First-principles data

crystal & system & theory & remark & electronic energy of the singlet relative to the triplet [eV] \\
\hline
gaseous CrO2F⁻ & triplet, anion of: fluorodioxochromium & r²SCAN-D4//ωB97X-D3(BJ) & the singlet is spin-contaminated, so the true gap may differ much & 0.19 \\